Computed values

HSE06 run on ordered Si₀.₅Ge₀.₅ (space group P4₃22) finished: computed smallest direct gap = 0.989 eV
vdW-DF3-opt2 run on Te₂P₂S (space group R-3m) finished: computed smallest direct gap = 0.735 eV